DFT results

monoclinic MgY2F8 (C2/m, monoclinic), (010) slab, 10.5 Å film
functional: HISS
ionization potential (IP): 10.78 eV

trigonal Zr3W3Al2C4 (P3m1, trigonal), neutral aluminum monovacancy (V_Al) (next to 6 Al, 3 W and 3 Zr), 48-atom cell, from the pure elements
functional: PET-MAD-S 1.6 (machine-learned potential)
E_f: 2.99 eV

Co5Pt2Pd (R3m), Ni substituting for Pt (site 1 of 2), 25% Ni
functional: r2SCAN+rVV10
N(E) within ~0.4 eV of EF: 0.918 states/eV per atom
spin polarization near the Fermi level: -68.79 %
total spin moment per cell: 21.33 Bohr magnetons
highest spin moment of any atom: 2.106 Bohr magnetons

hexagonal Sc3NiAl5 (P-62m, hexagonal), (10-10) slab, 5.8 Å film
functional: HSE06
calculated Eg: 0.00 eV